PdAuIn₂ (#164) by MACE-MPA-0 (machine-learned potential) (remark: without LO-TO splitting) => highest zone-center phonon 159 cm⁻¹